DFT results

GGA-PBEsol gives W2Mo9 (space group #12) an atomic volume of 15 Å³/atom.
GGA-PBEsol gives TlInF3 (space group C2/m) an atomic volume of 19 Å³/atom.
SevenNet-l3i5+D3(BJ) (machine-learned potential) gives TlScO2 (space group Ima2) an atomic volume of 18 Å³/atom.
GGA-PBEsol gives RbY2TlS4 (space group #187) an atomic volume of 26 Å³/atom.
PET-OMat-S (machine-learned potential) gives Pd2CuAl3 (space group #164) an atomic volume of 14 Å³/atom.
PET-OMat-S (machine-learned potential) predicts that MnNi6Ga (space group #187) has an atomic volume of 11 Å³/atom.
SOGGA11 gives Co2SiGe3 (space group #224) an atomic volume of 15 Å³/atom.
EAM (force field) predicts that TiAu4 (space group I4/m) has an atomic volume of 17 Å³/atom.